First-principles data

Q: What does r2SCAN+rVV10 shifted to the HSE06 gap give for ZrP2Se6 (P42/m)?
A: The calculated onset above band gap is 0.20 eV, the onset of direct absorption at 10 per μm is 2.40 eV, the direct absorption at 589 nm is 5.8 per μm and the efficiency of an ideal solar cell 0.5 μm thick by direct absorption is 21.1 %.

Task: estimate the r2SCAN+rVV10 shifted to the HSE06 gap result for In2Te3 (Imm2).
Answer: calculated onset above band gap 0.39 eV, onset of direct absorption at 10 per μm 2.16 eV, direct absorption at 589 nm 8.2 per μm and efficiency of an ideal solar cell 0.5 μm thick by direct absorption 23.1 %

Task: estimate the r2SCAN+rVV10 shifted to the HSE06 gap result for C18H12CuN6S4 (P-1).
Answer: calculated onset above band gap 0.10 eV, onset of direct absorption at 10 per μm 2.81 eV, direct absorption at 589 nm 3.5 per μm and efficiency of an ideal solar cell 0.5 μm thick by direct absorption 10.5 %

Task: estimate the r2SCAN+rVV10 shifted to the HSE06 gap result for C13H17NO3SSe2 (P-1).
Answer: calculated onset above band gap 0.03 eV, onset of direct absorption at 10 per μm 5.08 eV, direct absorption at 589 nm 0.00 per μm and efficiency of an ideal solar cell 0.5 μm thick by direct absorption 5.4 %

Task: estimate the r2SCAN+U shifted to the HSE06 gap result for GaMn2YSr2O7 (Ima2).
Answer: calculated onset above band gap 1.39 eV, onset of direct absorption at 10 per μm 4.79 eV, direct absorption at 589 nm 0.00 per μm and efficiency of an ideal solar cell 0.5 μm thick by direct absorption 2.6 %

Q: What does r2SCAN+rVV10 shifted to the HSE06 gap give for Ag2MnGeSe4 (Pmn21)?
A: The calculated onset above band gap is 0.10 eV, the onset of direct absorption at 10 per μm is 2.19 eV, the direct absorption at 589 nm is 7.9 per μm and the efficiency of an ideal solar cell 0.5 μm thick by direct absorption is 30.1 %.

Q: What does r2SCAN+rVV10 shifted to the HSE06 gap give for FrCmSe2 (R-3m)?
A: The calculated onset above band gap is 0.17 eV, the onset of direct absorption at 10 per μm is 3.18 eV, the direct absorption at 589 nm is 0.00 per μm and the efficiency of an ideal solar cell 0.5 μm thick by direct absorption is 7.7 %.

Q: What does r2SCAN shifted to the HSE06 gap give for MgBe2As2 (P-3m1)?
A: The calculated onset above band gap is 2.41 eV, the onset of direct absorption at 10 per μm is 3.57 eV, the direct absorption at 589 nm is 0.00 per μm and the efficiency of an ideal solar cell 0.5 μm thick by direct absorption is 0.4 %.

Q: What does r2SCAN+rVV10 shifted to the HSE06 gap give for Ba2LaInTe5 (Cmc21)?
A: The calculated onset above band gap is 0.14 eV, the onset of direct absorption at 10 per μm is 2.62 eV, the direct absorption at 589 nm is 4.4 per μm and the efficiency of an ideal solar cell 0.5 μm thick by direct absorption is 28.3 %.

Q: What does r2SCAN+U shifted to the HSE06 gap give for Ni5SbP6O24 (R3)?
A: The calculated onset above band gap is 0.11 eV, the onset of direct absorption at 10 per μm is 1.09 eV, the direct absorption at 589 nm is 12 per μm and the efficiency of an ideal solar cell 0.5 μm thick by direct absorption is 27.1 %.

Q: What does r2SCAN shifted to the HSE06 gap with spin–orbit coupling give for Bi2Ca6AsP (P21/c)?
A: The calculated onset above band gap is 0.19 eV, the onset of direct absorption at 10 per μm is 1.85 eV, the direct absorption at 589 nm is 23 per μm and the efficiency of an ideal solar cell 0.5 μm thick by direct absorption is 28.9 %.

Q: What does r2SCAN+U shifted to the HSE06 gap give for MnBi2LiO6 (R3)?
A: The calculated onset above band gap is 0.07 eV, the onset of direct absorption at 10 per μm is 1.45 eV, the direct absorption at 589 nm is 0.40 per μm and the efficiency of an ideal solar cell 0.5 μm thick by direct absorption is 24.9 %.

Q: What does r2SCAN+rVV10 shifted to the HSE06 gap give for Ba2SnSb2 (Cmc21)?
A: The calculated onset above band gap is 0.46 eV, the onset of direct absorption at 10 per μm is 1.62 eV, the direct absorption at 589 nm is 30 per μm and the efficiency of an ideal solar cell 0.5 μm thick by direct absorption is 7.2 %.

Task: estimate the r2SCAN+rVV10 shifted to the HSE06 gap result for BiSbTe2S (R3m).
Answer: calculated onset above band gap 0.39 eV, onset of direct absorption at 10 per μm 1.45 eV, direct absorption at 589 nm 53 per μm and efficiency of an ideal solar cell 0.5 μm thick by direct absorption 16.6 %

Q: What does r2SCAN+rVV10 shifted to the HSE06 gap give for MgCsSbS3 (P21/m)?
A: The calculated onset above band gap is 0.31 eV, the onset of direct absorption at 10 per μm is 3.16 eV, the direct absorption at 589 nm is 0.00 per μm and the efficiency of an ideal solar cell 0.5 μm thick by direct absorption is 8.7 %.

Task: estimate the r2SCAN shifted to the HSE06 gap result for NbP2O7 (P21).
Answer: calculated onset above band gap 0.07 eV, onset of direct absorption at 10 per μm 2.31 eV, direct absorption at 589 nm 4.5 per μm and efficiency of an ideal solar cell 0.5 μm thick by direct absorption 16.5 %

Task: estimate the r2SCAN+rVV10 shifted to the HSE06 gap result for ordered Ba0.5Sr0.5Te2 (P4/nbm).
Answer: calculated onset above band gap 0.97 eV, onset of direct absorption at 10 per μm 2.23 eV, direct absorption at 589 nm 4.6 per μm and efficiency of an ideal solar cell 0.5 μm thick by direct absorption 9.7 %

Task: estimate the r2SCAN+rVV10 shifted to the HSE06 gap result for Ba3In2As4 (C2/c).
Answer: calculated onset above band gap 0.18 eV, onset of direct absorption at 10 per μm 2.13 eV, direct absorption at 589 nm 7.9 per μm and efficiency of an ideal solar cell 0.5 μm thick by direct absorption 27.7 %

Q: What does r2SCAN+rVV10 shifted to the HSE06 gap give for ZrInAuTe3 (P21/m)?
A: The calculated onset above band gap is 0.18 eV, the onset of direct absorption at 10 per μm is 1.33 eV, the direct absorption at 589 nm is 40 per μm and the efficiency of an ideal solar cell 0.5 μm thick by direct absorption is 2.8 %.

Q: What does r2SCAN+rVV10 shifted to the HSE06 gap give for Ba6As3N (R-3)?
A: The calculated onset above band gap is 0.43 eV, the onset of direct absorption at 10 per μm is 1.95 eV, the direct absorption at 589 nm is 8.3 per μm and the efficiency of an ideal solar cell 0.5 μm thick by direct absorption is 24.0 %.

Task: estimate the r2SCAN+U shifted to the HSE06 gap result for Mn2TiV3(PO4)6 (P1).
Answer: calculated onset above band gap 0.01 eV, onset of direct absorption at 10 per μm 3.41 eV, direct absorption at 589 nm 1.5 per μm and efficiency of an ideal solar cell 0.5 μm thick by direct absorption 15.5 %

Task: estimate the r2SCAN+rVV10 shifted to the HSE06 gap result for TaS2Br (Cmcm).
Answer: calculated onset above band gap 0.01 eV, onset of direct absorption at 10 per μm 2.63 eV, direct absorption at 589 nm 9.2 per μm and efficiency of an ideal solar cell 0.5 μm thick by direct absorption 32.4 %

Task: estimate the r2SCAN+rVV10 shifted to the HSE06 gap result for USnTe4 (Cmc21).
Answer: calculated onset above band gap 0.31 eV, onset of direct absorption at 10 per μm 1.31 eV, direct absorption at 589 nm 22 per μm and efficiency of an ideal solar cell 0.5 μm thick by direct absorption 22.0 %

Task: estimate the r2SCAN shifted to the HSE06 gap result for CuYCaS3 (Pnma).
Answer: calculated onset above band gap 0.58 eV, onset of direct absorption at 10 per μm 3.95 eV, direct absorption at 589 nm 0.00 per μm and efficiency of an ideal solar cell 0.5 μm thick by direct absorption 7.0 %